DFT results

AM05 predicts that the (11-20) Hg₂Zn₃Se₃Te₂ surface (R3m) (8.5-Å-thick slab) (remark: doubtful: it includes the strain energy of another functional's geometry) has a surface energy σ of 0.2 J/m^2.
hybrid DFT (HSE06) predicts that the (001) scandium(III) sulfide surface (Fddd) (21.8-Å-thick slab) has a surface energy σ of 0.5 J/m^2.
DFT (PBEsol) gives the (110) HgTl surface (Pm-3m) (8.0-Å-thick slab) a surface energy σ of 0.3 J/m^2.
hybrid DFT (HSE06) gives the (100) Ba₃In₂Ge₂ surface (Immm) (11.2-Å-thick slab) (remark: doubtful: it includes the strain energy of another functional's geometry) a surface energy σ of 0.7 J/m^2.
hybrid DFT (HSE06) gives the (101) MoPt surface (P4/mmm) (6.8-Å-thick slab) (remark: doubtful: it includes the strain energy of another functional's geometry) a surface energy σ of 2.6 J/m^2.
MACE-MPA-0 (machine-learned potential) gives the (010) Pd₄Au₃ surface (Immm) (9.9-Å-thick slab) a surface energy σ of 1.4 J/m^2.
DFT-LDA predicts that the (001) Ta₅W₆Mo surface (Immm) (13.5-Å-thick slab) (remark: doubtful: it includes the strain energy of another functional's geometry) has a surface energy σ of 3.5 J/m^2.
DFT (r2SCAN) gives the (001) surface of Au5Cu2 (C2/c) (10.9 Å film) (remark: doubtful: the cells may differ in a second way, such as a distortion that only some of them made, so their differences needn't come from the stated change) a surface energy σ of 1.0 J/m^2.
HISS gives the (11-20) La₆RhCo₂ surface (P-31m) (13.9-Å-thick slab) (remark: doubtful: it includes the strain energy of another functional's geometry) a surface energy σ of 0.8 J/m^2.
DFT (r2SCAN) predicts that the (101) surface of MoIr (P4/mmm) (8.9 Å film) has a surface energy σ of 2.7 J/m^2.
BEEF-vdW predicts that the (110) Sr₃BeN₂O surface (P4/mmm) (13.2-Å-thick slab) (remark: doubtful: it includes the strain energy of another functional's geometry) has a surface energy σ of 0.6 J/m^2.
DFT-LDA gives the (010) zinc titanium nitride surface (Pna2₁) (6.5-Å-thick slab) (remark: doubtful: it includes the strain energy of another functional's geometry) a surface energy σ of 1.9 J/m^2.
DFT (r2SCAN) predicts that the (010) Ag₂SnSSe₂ surface (Cmc2₁) (7.2-Å-thick slab) has a surface energy σ of 0.2 J/m^2.
hybrid DFT (HSE06) predicts that the (101) surface of Hf4CoP (P4/mcc) (4.0 Å film) (remark: doubtful: it includes the strain energy of another functional's geometry) has a surface energy σ of 1.9 J/m^2.
DFT (r2SCAN) gives the (11-20) MgLaPd₄In₂ surface (R-3m) (4.5-Å-thick slab) a surface energy σ of 1.0 J/m^2.
DFT (PBEsol) gives the (010) surface of RhCoCuAl3 (Amm2) (4.1 Å film) a surface energy σ of 1.8 J/m^2.
hybrid DFT (HSE06) gives the (100) copper molybdate-III surface (4.6-Å-thick slab) (remark: not the ground state) a surface energy σ of 2.3 J/m^2.
r2SCAN+rVV10 gives the (101) MnGe₂ surface (I4/mcm) (13.2-Å-thick slab) a surface energy σ of 1.1 J/m^2.
hybrid DFT (HSE06) predicts that the (100) InAl₂As₂Sb surface (I-4m2) (6.3-Å-thick slab) has a surface energy σ of 0.7 J/m^2.
DFT-LDA predicts that the (010) Rh2O3(II)-type indium oxide surface (5.5-Å-thick slab) (remark: doubtful: it includes the strain energy of another functional's geometry) has a surface energy σ of 1.5 J/m^2.
PET-OMat-S (machine-learned potential) gives the (11-20) Ag₂Cu₇ surface (R-3) (9.1-Å-thick slab) a surface energy σ of 1.3 J/m^2.
sX-LDA predicts that the (100) Pb₂SnS₃ surface (Imm2) (8.3-Å-thick slab) (remark: doubtful: it includes the strain energy of another functional's geometry) has a surface energy σ of 0.4 J/m^2.
r2SCAN+SOC gives the (110) CsCl-type ScPt surface (6.9-Å-thick slab) (remark: doubtful: it includes the strain energy of another functional's geometry) a surface energy σ of 1.3 J/m^2.
DFT (PBEsol) gives the (110) Zr₅In₃ surface (Fmmm) (7.6-Å-thick slab) a surface energy σ of 1.5 J/m^2.